DFT results

Ca6AlPbO2 (calcium aluminum lead oxide) in Fm-3m, cubic / DFT (LDA) / vt (polycrystal): 3.072 km/s / θD^el: 365.2 K
MgGa2SnN4 (magnesium gallium tin nitride) in I-42m, tetragonal / r²SCAN+rVV10 / ΔEf: -0.6 eV/atom